non-crystalline SiCN hydrogenated to 21 at.% H (cell formula Si46N32C26H28), one H2O molecule, at one cell's bottleneck, in a ring of 10 Si, 6 C and 4 N atoms, centred 1.71 Å from the nearest atom of the undisturbed glass, closest contact H to H 1.60 Å by transition-state theory on r2SCAN+rVV10 (remark: not checked against measurements; the glass is a bond-switching model; for the intact gas, which may also react with the glass; uncertain by an order of magnitude or more; a real film may be far more permeable) → log_10 of the 200 °C dilute-gas permeability through that cell, expressed in mol s⁻¹ m⁻¹ Pa⁻¹ -15.8, log_10 of the 400 °C dilute-gas permeability through that cell, expressed in mol s⁻¹ m⁻¹ Pa⁻¹ -15.7
TiO2 in the amorphous state, one N2 molecule, at one cell's bottleneck, in a ring of 5 Ti and 5 O atoms, centred 1.59 Å from the nearest atom of the undisturbed glass, closest contact N to O 2.25 Å by transition-state theory on r2SCAN+rVV10 (remark: not checked against measurements; a learned potential made the glass; bonds of the glass change; uncertain by an order of magnitude or more; a real film may be far more permeable) → log_10 of the 25 °C dilute-gas permeability through that cell, expressed in mol s⁻¹ m⁻¹ Pa⁻¹ -70.9, log_10 of the 200 °C dilute-gas permeability through that cell, expressed in mol s⁻¹ m⁻¹ Pa⁻¹ -50.5, log_10 of the 400 °C dilute-gas permeability through that cell, expressed in mol s⁻¹ m⁻¹ Pa⁻¹ -40.1
amorphous As2Se3, one H2 molecule, at one cell's bottleneck, centred 2.39 Å from the nearest atom of the undisturbed glass, closest contact H to Se 2.46 Å by transition-state theory on r2SCAN+rVV10 (remark: not checked against measurements; a learned potential made the glass; a lower path may be missing; the top is approximate, as no saddle converged; uncertain by an order of magnitude or more; a real film may be far more permeable) → log_10 of the 25 °C dilute-gas permeability through that cell, expressed in mol s⁻¹ m⁻¹ Pa⁻¹ -21.8, log_10 of the 200 °C dilute-gas permeability through that cell, expressed in mol s⁻¹ m⁻¹ Pa⁻¹ -18.5, log_10 of the 400 °C dilute-gas permeability through that cell, expressed in mol s⁻¹ m⁻¹ Pa⁻¹ -16.8
non-crystalline SiOₓ of composition x = 1.5 (Si44O66 cell), one NH3 molecule by transition-state theory on r2SCAN+rVV10 (remark: not checked against measurements; the glass is a bond-switching model; for the intact gas, which may also react with the glass; uncertain by an order of magnitude or more; a real film may be far more permeable; in some cells a lower path may be missing, or the gas only turns or shifts at the saddle, or one of the path's saddles is unconfirmed, so the barrier may be too low) → median log10 gas permeability over 5 cells (mol·m⁻¹·s⁻¹·Pa⁻¹, dilute limit, 200 °C) -24.3, median log10 gas permeability over 5 cells (mol·m⁻¹·s⁻¹·Pa⁻¹, dilute limit, 400 °C) -21.8, median log10 gas permeability over 5 cells (mol·m⁻¹·s⁻¹·Pa⁻¹, dilute limit, 900 °C) -18.8
borosilicate glass with a 4:15 molar ratio of boron to silicon (model composition Si30B8O72), one N2 molecule by transition-state theory on r2SCAN+rVV10 (remark: not checked against measurements; the glass is a bond-switching model; uncertain by an order of magnitude or more; a real film may be far more permeable) → median log10 gas permeability over 5 cells (mol·m⁻¹·s⁻¹·Pa⁻¹, dilute limit, 200 °C) -22.6, median log10 gas permeability over 5 cells (mol·m⁻¹·s⁻¹·Pa⁻¹, dilute limit, 400 °C) -20.1, median log10 gas permeability over 5 cells (mol·m⁻¹·s⁻¹·Pa⁻¹, dilute limit, 900 °C) -17.5
MgSiO3 in the amorphous state, one triplet O2 molecule by transition-state theory on rev-vdW-DF2 on r2SCAN+rVV10 geometries (remark: not checked against measurements; a learned potential made the glass; the search can miss sites where the gas takes an electron or reacts; uncertain by an order of magnitude or more; a real film may be far more permeable; in some cells a lower path may be missing, or counted from a lower form of the glass, or the gas is partly an ion, which semilocal DFT favours) → median log10 gas permeability over 5 cells (mol·m⁻¹·s⁻¹·Pa⁻¹, dilute limit, 25 °C) -63.2, median log10 gas permeability over 5 cells (mol·m⁻¹·s⁻¹·Pa⁻¹, dilute limit, 200 °C) -45.6, median log10 gas permeability over 5 cells (mol·m⁻¹·s⁻¹·Pa⁻¹, dilute limit, 400 °C) -36.6, median log10 gas permeability over 5 cells (mol·m⁻¹·s⁻¹·Pa⁻¹, dilute limit, 900 °C) -27.5
amorphous ZrSiO4, one H2O molecule by transition-state theory on rev-vdW-DF2 on r2SCAN+rVV10 geometries (remark: not checked against measurements; a learned potential made the glass; for the intact gas, which may also react with the glass; uncertain by an order of magnitude or more; a real film may be far more permeable; in some cells one of the path's saddles is unconfirmed, so the barrier may be too low, or a lower path may be missing) → median log10 gas permeability over 5 cells (mol·m⁻¹·s⁻¹·Pa⁻¹, dilute limit, 200 °C) -23.1, median log10 gas permeability over 5 cells (mol·m⁻¹·s⁻¹·Pa⁻¹, dilute limit, 400 °C) -20.9, median log10 gas permeability over 5 cells (mol·m⁻¹·s⁻¹·Pa⁻¹, dilute limit, 900 °C) -18.6
amorphous Na2Si2O5, one Ar atom by transition-state theory on r2SCAN on r2SCAN+rVV10 geometries (remark: not checked against measurements; a learned potential made the glass; uncertain by an order of magnitude or more; a real film may be far more permeable) → median log10 gas permeability over 5 cells (mol·m⁻¹·s⁻¹·Pa⁻¹, dilute limit, 25 °C) -46.2, median log10 gas permeability over 5 cells (mol·m⁻¹·s⁻¹·Pa⁻¹, dilute limit, 200 °C) -34.2, median log10 gas permeability over 5 cells (mol·m⁻¹·s⁻¹·Pa⁻¹, dilute limit, 400 °C) -28.2
MgAl2O4 in the amorphous state, one He atom, at one cell's bottleneck, in a ring of 3 Al, 1 Mg and 4 O atoms, centred 1.67 Å from the nearest atom of the undisturbed glass, closest contact He to Al 2.06 Å by transition-state theory on r2SCAN+rVV10 (remark: not checked against measurements; a learned potential made the glass; uncertain by an order of magnitude or more; a real film may be far more permeable) → log_10 of the 25 °C dilute-gas permeability through that cell, expressed in mol s⁻¹ m⁻¹ Pa⁻¹ -37.8, log_10 of the 200 °C dilute-gas permeability through that cell, expressed in mol s⁻¹ m⁻¹ Pa⁻¹ -28.7, log_10 of the 400 °C dilute-gas permeability through that cell, expressed in mol s⁻¹ m⁻¹ Pa⁻¹ -24.0
amorphous TiSi2O6, one triplet O2 molecule, at one cell's bottleneck, in a ring of 3 Ti, 4 Si and 7 O atoms, centred 2.33 Å from the nearest atom of the undisturbed glass, closest contact O to O 2.46 Å by transition-state theory on r2SCAN+rVV10 (remark: not checked against measurements; a learned potential made the glass; the search can miss sites where the gas takes an electron or reacts; uncertain by an order of magnitude or more; a real film may be far more permeable) → log_10 of the 25 °C dilute-gas permeability through that cell, expressed in mol s⁻¹ m⁻¹ Pa⁻¹ -28.7, log_10 of the 200 °C dilute-gas permeability through that cell, expressed in mol s⁻¹ m⁻¹ Pa⁻¹ -23.7, log_10 of the 400 °C dilute-gas permeability through that cell, expressed in mol s⁻¹ m⁻¹ Pa⁻¹ -21.1, log_10 of the 900 °C dilute-gas permeability through that cell, expressed in mol s⁻¹ m⁻¹ Pa⁻¹ -18.3
amorphous Al3O3N, one Ne atom by transition-state theory on r2SCAN+rVV10 (remark: not checked against measurements; a learned potential made the glass; uncertain by an order of magnitude or more; a real film may be far more permeable; in some cells the top is approximate, as no saddle converged, or what the saddle joins is unconfirmed, or the barrier is only a lower bound for its path) → median log10 gas permeability over 5 cells (mol·m⁻¹·s⁻¹·Pa⁻¹, dilute limit, 25 °C) -64.4, median log10 gas permeability over 5 cells (mol·m⁻¹·s⁻¹·Pa⁻¹, dilute limit, 200 °C) -45.8, median log10 gas permeability over 5 cells (mol·m⁻¹·s⁻¹·Pa⁻¹, dilute limit, 400 °C) -36.4
Sc2O3 in the amorphous state, one triplet O2 molecule by transition-state theory on r2SCAN+rVV10 (remark: not checked against measurements; a learned potential made the glass; the search can miss sites where the gas takes an electron or reacts; for the intact gas, which may also react with the glass; may be too low, as a cell with no path isn't counted; uncertain by an order of magnitude or more; a real film may be far more permeable; in some cells what the saddle joins is unconfirmed, or the gas is partly an ion, which semilocal DFT favours, or some of the gas's spin passes to the glass, or a lower path may be missing, or the top is approximate, as no saddle converged, or one of the path's saddles is unconfirmed, so the barrier may be too low) → median log10 gas permeability over 4 cells (mol·m⁻¹·s⁻¹·Pa⁻¹, dilute limit, 25 °C) -81.1, median log10 gas permeability over 4 cells (mol·m⁻¹·s⁻¹·Pa⁻¹, dilute limit, 200 °C) -57.1, median log10 gas permeability over 4 cells (mol·m⁻¹·s⁻¹·Pa⁻¹, dilute limit, 400 °C) -44.8
amorphous GeS2, one Cl2 molecule by transition-state theory on rev-vdW-DF2 on r2SCAN+rVV10 geometries (remark: not checked against measurements; a learned potential made the glass; for the intact gas, which may also react with the glass; uncertain by an order of magnitude or more; a real film may be far more permeable; in some cells the gas reacts beyond the saddle, or the barrier is only a lower bound for its path, or one of the path's saddles is unconfirmed, so the barrier may be too low) → median log10 gas permeability over 5 cells (mol·m⁻¹·s⁻¹·Pa⁻¹, dilute limit, 200 °C) -22.1, median log10 gas permeability over 5 cells (mol·m⁻¹·s⁻¹·Pa⁻¹, dilute limit, 400 °C) -20.2
amorphous Hf2Si2O5N2, one H2O molecule, at one cell's bottleneck, in a ring of 2 Hf, 4 Si, 1 N and 5 O atoms, centred 1.72 Å from the nearest atom of the undisturbed glass, closest contact H to O 1.38 Å by transition-state theory on r2SCAN+rVV10 (remark: not checked against measurements; a learned potential made the glass; may hold only below about 10^-5 Pa; for the intact gas, which may also react with the glass; uncertain by an order of magnitude or more; a real film may be far more permeable) → log_10 of the 25 °C dilute-gas permeability through that cell, expressed in mol s⁻¹ m⁻¹ Pa⁻¹ -33.1
amorphous GeO2, one H2O molecule, at one cell's bottleneck, in a ring of 11 Ge and 11 O atoms, centred 2.18 Å from the nearest atom of the undisturbed glass, closest contact H to O 1.89 Å by transition-state theory on r2SCAN+rVV10 (remark: not checked against measurements; a learned potential made the glass; uncertain by an order of magnitude or more; a real film may be far more permeable) → log_10 of the 200 °C dilute-gas permeability through that cell, expressed in mol s⁻¹ m⁻¹ Pa⁻¹ -13.9, log_10 of the 400 °C dilute-gas permeability through that cell, expressed in mol s⁻¹ m⁻¹ Pa⁻¹ -14.3
amorphous organosilica (SiCOH) with a quarter of its siloxane linkages replaced by Si-CH2-Si (represented by Si32C16O48H32), one HF molecule, at one cell's bottleneck, in a ring of 11 Si, 5 C and 6 O atoms, centred 1.52 Å from the nearest atom of the undisturbed glass, closest contact F to H 2.17 Å by transition-state theory on r2SCAN+rVV10 (remark: not checked against measurements; the glass is a bond-switching model; uncertain by an order of magnitude or more; a real film may be far more permeable) → log_10 of the 200 °C dilute-gas permeability through that cell, expressed in mol s⁻¹ m⁻¹ Pa⁻¹ -12.4, log_10 of the 400 °C dilute-gas permeability through that cell, expressed in mol s⁻¹ m⁻¹ Pa⁻¹ -12.6